Simulation summary

AlGaSb2 (No. 115), nickel atom occupying a gallium lattice site, chemically ordered alloy by r²SCAN+rVV10 with HSE06 band edges (remark: this method missed its lab check) -> highest thermodynamically stable charge state 0.00 e